Simulation summary

compound & symmetry & case & theory & remark & result \\
\hline
LiIrAl2 & Fm-3m & r2SCAN structure & PBEsol + Boltzmann transport with a constant mean free path & not checked against measurements & transverse orbital magnetoresistance ratio averaged over three axes for field times mean free path of 100 T nm 0.42 %; transverse orbital magnetoresistance ratio averaged over three axes for field times mean free path of 1000 T nm 16 %; longitudinal orbital magnetoresistance Δρ/ρ at Bℓ = 100 T nm, averaged over three axes 0.29 %; longitudinal orbital magnetoresistance Δρ/ρ at Bℓ = 1000 T nm, averaged over three axes 11 % \\
gas-phase ion-pair formation e⁻ + InMe(NEt2) → In(NEt2)⁺ + CH3⁻ + e⁻ & - & - & ωB97M-V//ωB97X-D3(BJ) & not checked against measurements & thermochemical threshold Eth(0 K) 7.48 eV \\
β-Si3N4(0001) with 6.0 NH2 and 6.0 NH per nm² & - & N atom (in Cl3H3MoN2; bonded to 2 H and N; accepting an H bond from N, donating an H bond to Cl) of the adsorbed product of the step N-MoCl4* + N2H4 → N-MoCl3(NHNH2)* + HCl (earlier: MoCl5 binds at N-H and loses Cl as HCl), coverage 0.67 per nm² & PBEsol ΔSCF on r2SCAN+rVV10 geometries & its lab check passed, but had no case like this; the product may have lower forms & N 1s XPS binding energy referred to the vacuum level of the surface before adsorption and calibrated to a single measured peak 403.32 eV; ΔEB(N 1s) relative to the substrate line 2.77 eV \\
C_Ni in δ-Ni2Si(100) (Ni-terminated, 3.8 Å below the surface) & - & cell edges b₀ < a₀ < c₀, C sits off the site in the optimized structure & BEEF-vdW on rescaled rev-vdW-DF2 geometries & the same calculation in rev-vdW-DF2 missed its lab check on pure metals; the clean slab may be magnetic & energy of substituting carbon from gaseous CH4 less 2 H2 for nickel, with the removed atom going to ferromagnetic solid nickel 4.24 eV \\
B diffusion into the Cu(111) surface & - & boron coverage 2.0 nm⁻², from the most favorable site on the surface to the most favorable one at most 2.15 Å beneath it & BEEF-vdW + harmonic transition-state theory on rescaled rev-vdW-DF2 geometries and vibrations & not checked against measurements & base-10 logarithm of the rate constant in s⁻¹ at 200 °C 10.6; base-10 logarithm of the rate constant in s⁻¹ at 300 °C 11.0; base-10 logarithm of the rate constant in s⁻¹ at 400 °C 11.3 \\
gas-phase reaction SiH3(SiMe3) → SiH2 + SiHMe3 & - & - & ωB97M-V & - & absolute value of the TS imaginary frequency 347 cm-1; transition-state Si-H bond length (bond being broken) 1.615 Å; breaking Si-Si bond length in the transition state 2.432 Å; internuclear distance of the partially formed Si-H bond in the activated complex 1.772 Å \\
formation of RhH2Cl(CO) from RhCl(CO) and H2 by gas-phase oxidative addition & - & - & transition-state theory with Eckart tunneling on r2SCAN-D4//ωB97X-D3(BJ) & the same calculation in ωB97M-V missed its lab check on rates; spin-contaminated; needs a change of spin, so may be far slower; may be far slower at low pressure & singlet-channel log₁₀[k∞(100 °C)/(cm³ molecule⁻¹ s⁻¹)] -12.3; singlet-channel log₁₀[k∞(200 °C)/(cm³ molecule⁻¹ s⁻¹)] -11.5; singlet-channel log₁₀[k∞(300 °C)/(cm³ molecule⁻¹ s⁻¹)] -10.9; singlet-channel log₁₀[k∞(400 °C)/(cm³ molecule⁻¹ s⁻¹)] -10.6 \\
m-Hf0.5Zr0.5O2 (100) slab in vacuum (P21/c, 6 cation layers) & - & alternating Hf/Zr planes, (2×1) surface cell, no adsorbates & one-shot HSE06 on r2SCAN+rVV10 orbitals and geometries & not checked against measurements & surface energy γ (mean of both faces) 1.7 J m-2; energy with respect to the bulk monoclinic (P21/c) phase 490.3 meV per cation \\
3C-SiC & F-43m & interstitial N, 3C polytype, charge +2, spin 1/2, about C2v symmetry, nucleus: Si with 4 C at 1.86 to 1.89 Å, 4.38 Å from the atom with the most spin, mean of 4 alike & HSE06 & - & N↑ − N↓ in the atom's Voronoi cell 0.005 electrons; atomic s spin population ρs (PAW sphere) 0.001 electrons; p-orbital spin population in the atom's PAW sphere 0.003 electrons \\
gaseous IrOF2⁺ & - & singlet, cation of: difluorooxoiridium & ωB97M-V//ωB97X-D3(BJ) & - & S–T gap E_triplet − E_singlet (without ZPVE) 0.33 eV \\
first intermediate in the aqueous cleavage of the Si-N bond of Si(OH)2F-NHSiH3 (a cluster model of silicon nitride) by water & - & 3 further explicit waters, in pure water, associative path; at this point: adduct & ωB97M-V/SMD//B3LYP-D4 & - & Wiberg bond index of the Si–N bond to the leaving group 0.76; IAO charge on the central Si atom 1.88 e; charge of the departing N atom in the intrinsic atomic orbital basis -1.20 e \\
amorphous InGaZnO4 of low density (5.24 g/cm³) & - & O atom (bonded to 3 In and 1 Ga; 3.06 Å from the defect) at interstitial H (charge +1; as a hydroxyl; nearest metals Zn at 2.4 Å, Zn at 2.4 Å, In at 2.7 Å, In at 2.7 Å and In at 2.7 Å) & HSE06 on r2SCAN geometries & such values missed their lab check; a learned potential made the glass & oxygen-17 quadrupolar coupling C_Q -2.49 MHz \\